DFT results

Calculations on NiGe2 (Cmce, No. 64) ((010) plane strained biaxially by -2%) with MACE-MPA-0 (machine-learned potential) yield a volume of 15.0 Å³ per atom. With AM05, we obtain for MgHg2ZnTe4 (Pmm2, No. 25) a volume of 32.4 Å³ per atom. With DFT (LDA), we obtain for Zr3Pt4As4 (I-42m, No. 121) a volume of 20.3 Å³ per atom. Calculations on CrRu2MoN4 (P-3m1, No. 164) with DFT (r2SCAN) yield a volume of 9.6 Å³ per atom.